Q: What does HSE06 (relaxed in HSE06) give for interstitial N2 in a-Ga2O3 (at a site beside a void where it rests at charge 0 as an N2 molecule, with N bonded to no metal, and N bonded to no metal, Fermi level at the conduction band minimum, against N2 gas) (remark: a learned potential made the glass; not checked against measurements; without dispersion; one site in one model)?
A: The formation energy (charge 0) is 2.05 eV.

Q: What does r²SCAN+rVV10//rev-vdW-DF2 give for SiBrN(CH3)2 adspecies on the Si termination of tetragonal MoSi2(112) (remark: the same calculation in rev-vdW-DF2 missed its lab check)?
A: The formation energy (against CH4(g), NH3(g), SiH4(g), HBr(g) and H2(g)) is -0.45 eV.

Q: What does rev-vdW-DF2 give for NH2 on Si-terminated TaSi2(10-12) (remark: this method missed its lab check)?
A: The formation energy (against NH3(g) and H2(g)) is -1.23 eV.

Task: estimate the DFT (r2SCAN) result for hydrogen interstitial close to the amorphous HfO2/amorphous In2O3 interface (2.1 Å into the amorphous In2O3 from interface 2, bonded to 1 O at charge +1, bonded to 1 In at charge -1, Fermi level at the VBM of amorphous In2O3, against H2 molecules) (remark: one site in one model; not checked against measurements).
Answer: formation energy (charge +1) -2.56 eV

Q: What does DFT (r2SCAN) give for hydrogen interstitial close to the amorphous Al2O3/amorphous InGa3Zn2O8 interface (0.6 Å into the amorphous InGa3Zn2O8 from interface 1, bonded to 1 O at charge +1, bonded to 1 Zn at charge -1, Fermi level at the VBM of amorphous InGa3Zn2O8, against H2 molecules) (remark: one site in one model; not checked against measurements)?
A: The formation energy (charge 0) is 2.06 eV and the formation energy (charge -1) is 2.92 eV.

Task: estimate the r²SCAN+rVV10//rev-vdW-DF2 result for CHNH adsorbed on the Al/Co-terminated CoAl(110) surface (remark: the same calculation in rev-vdW-DF2 missed its lab check; the slab's lower magnetic state isn't used).
Answer: formation energy (against CH4(g), NH3(g) and H2(g)) 0.66 eV

Q: What does HSE06 (relaxed in HSE06) give for O at an interstitial site in amorphous In-Ga-Zn oxide (In:Ga:Zn = 10:1:1 at. ratio) (at a site where it rests at charge 0 as a peroxide ion, with O bonded to Ga at 1.87 Å, In at 2.24 Å, and O bonded to In at 2.21 Å, In at 2.30 Å, Fermi level at the conduction band minimum, against ½O2) (remark: a learned potential made the glass; not checked against measurements, and a related check on crystals missed; one site in one model)?
A: The formation energy (charge 0) is 0.89 eV, the formation energy (charge -1) is 1.24 eV and the formation energy (charge -2) is 0.20 eV.

Q: What does r²SCAN+rVV10//rev-vdW-DF2 give for CH3CHCHC adsorbed on the N/Ti-terminated TiN(100) surface (remark: the same calculation in rev-vdW-DF2 missed its lab check)?
A: The formation energy (against CH4(g) and H2(g)) is 5.32 eV.

Task: estimate the RPBE//rev-vdW-DF2 result for NH adsorbed on NH-covered Ir(111) (initial coverage 7.8 per nm²) (1.03 nm² cell) (remark: the same calculation in rev-vdW-DF2 missed its lab check on clean surfaces).
Answer: formation energy (against NH3(g) and H2(g)) 1.70 eV and change in adsorption energy from the clean surface (positive if weaker) 1.40 eV

Q: What does optB88-vdW//rev-vdW-DF2 give for CH3NHCHCH adsorbed on Co/Si-terminated CoSi(100) (remark: the same calculation in rev-vdW-DF2 missed its lab check)?
A: The formation energy (against CH4(g), NH3(g) and H2(g)) is 2.52 eV.

Q: What does rev-vdW-DF2 give for O adatom on Rh(111) precovered with 10.2 O atoms per nm² (1.57 nm² cell) (remark: this method missed its lab check on clean surfaces)?
A: The formation energy (against H2O(g) and H2(g)) is 1.14 eV.

Q: What does HSE06 (relaxed in HSE06) give for the O-site Cl dopant in low-density a-InGaZnO4 (5.24 g/cc) (at an O site originally bonded to Ga at 1.81 Å, Ga at 1.86 Å, Zn at 2.00 Å, Fermi level at the conduction band minimum, against ½Cl2 and ½O2) (remark: a learned potential made the glass; not checked against measurements; one site in one model; the ion has left its site, so it's more like an interstitial near a neutral vacancy)?
A: The formation energy (charge -1) is 2.67 eV.

Task: estimate the rev-vdW-DF2 result for CH3CC_ads on molybdenum (110) (remark: this method missed its lab check).
Answer: formation energy (against CH4(g) and H2(g)) 1.47 eV

Q: What does RPBE//rev-vdW-DF2 give for CH3C(C)C(CH)CH3_ads on ruthenium (10-11) (remark: the same calculation in rev-vdW-DF2 missed its lab check)?
A: The formation energy (against CH4(g) and H2(g)) is 5.64 eV.

Task: estimate the HISS result for O at an interstitial site in amorphous In-Ga-Zn oxide (In:Ga:Zn = 1:3:2 at. ratio) (at a site where it rests at charge 0 as a peroxide ion, with O bonded to Ga at 1.87 Å, Zn at 2.13 Å, In at 2.46 Å, and O bonded to In at 2.18 Å, In at 2.26 Å, Fermi level at the conduction band minimum, against ½O2) (remark: a learned potential made the glass; not checked against measurements, and a related check on crystals missed; a single hole may be bound too weakly; one site in one model).
Answer: formation energy (charge -1) -0.57 eV

Q: What does RPBE//rev-vdW-DF2 give for CH adspecies on the Si termination of tetragonal WSi2(112) (remark: the same calculation in rev-vdW-DF2 missed its lab check; the surface itself rearranges)?
A: The formation energy (against CH4(g) and H2(g)) is 1.14 eV.

Q: What does optB88-vdW//rev-vdW-DF2 give for SiCl3_ads on nickel (111) (remark: the same calculation in rev-vdW-DF2 missed its lab check)?
A: The formation energy (against HCl(g), SiH4(g) and H2(g)) is -3.85 eV.

Q: What does rev-vdW-DF2 give for CH2C_ads on tungsten (110) (remark: this method missed its lab check)?
A: The formation energy (against CH4(g) and H2(g)) is 1.09 eV.

Q: What does HISS give for fluorine interstitial defect in a-In-Ga-O, In/Ga = 1/5 (mean over sites, Fermi level at the conduction band minimum, against ½F2) (remark: a learned potential made the glass; not checked against measurements)?
A: The formation energy (charge -1) is -3.91 eV.

Task: estimate the RPBE//rev-vdW-DF2 result for CH3N adsorbed on Al-terminated Al3Ta(110) (remark: the same calculation in rev-vdW-DF2 missed its lab check).
Answer: formation energy (against CH4(g), NH3(g) and H2(g)) 0.79 eV

Task: estimate the RPBE//rev-vdW-DF2 result for RuH2(PF3) adsorbed on Al-terminated RuAl(100) (remark: the same calculation in rev-vdW-DF2 missed its lab check).
Answer: formation energy (against Ru(s), HF(g), PH3(g) and H2(g)) -2.83 eV

Task: estimate the hybrid DFT (HSE06) result for interstitial C near the interface of SiO2 on the polar faces of 4H-SiC (3.3 Å into the amorphous SiO2 from interface 1, the Si face, (0001), of 4H-SiC against SiO2, bonded to 1 O + 1 Si at charge +2, bonded to 1 O + 2 Si at charge -2, Fermi level at the VBM of 4H-SiC, against graphite) (remark: one site in one model; not checked against measurements).
Answer: formation energy (charge +1) 4.12 eV

Q: What does DFT (r2SCAN) give for fluorine interstitial defect in a-In-Ga-O, In/Ga = 1/1 (at a site where it rests at charge -1 as a fluoride ion, with F bonded to In at 2.16 Å, In at 2.28 Å, Fermi level at the conduction band minimum, against ½F2) (remark: a learned potential made the glass; not checked against measurements; one site in one model)?
A: The formation energy (charge -1) is -3.30 eV.

Task: estimate the hybrid DFT (HSE06) result for oxygen interstitial defect in a-Ga-Zn-O, Ga/Zn = 1/5 (at a site where it rests at charge 0 as a peroxide ion, with O bonded to Zn at 1.94 Å, Zn at 2.00 Å, and O bonded to Zn at 1.96 Å, Zn at 1.97 Å, Fermi level at the conduction band minimum, against ½O2) (remark: a learned potential made the glass; not checked against measurements, and a related check on crystals missed; one site in one model).
Answer: formation energy (charge 0) 0.75 eV and formation energy (charge -2) -1.52 eV